DFT-r2SCAN gives HfReN (P4/nmm, tetragonal) a magnetization M of 0.00 μB per atom.

DFT-r2SCAN gives YCo₄P₃ (P4/mmm, tetragonal) (remark: the magnetic order is undecided) a magnetization M of 0.00 μB per atom.

r²SCAN+rVV10 gives NaSnP (R3m, rhombohedral) a magnetization M of 0.00 μB per atom.

DFT-r2SCAN predicts that ThCu₂Sb₂ (P3̄m1, trigonal) has a magnetization M of 0.00 μB per atom.